Simulation summary

Formula; Method; Remark; Q ∥ [001] (incl. any defect formation) [eV]; Q ∥ [1-30] (incl. any defect formation) [eV]; Activation energy in the easiest direction minus the bulk value [eV]; ΔQ + E_seg for the direction of lowest activation energy, with ΔQ = Q_gb − Q_bulk [eV]
diffusion of Bi along the fcc Cu Σ5 (310)[001] symmetric tilt GB; DFT (PBEsol); "the same calculation in r2SCAN missed its lab check; may depend on the cell's width"; 1.63; 1.85; 0.07; -1.62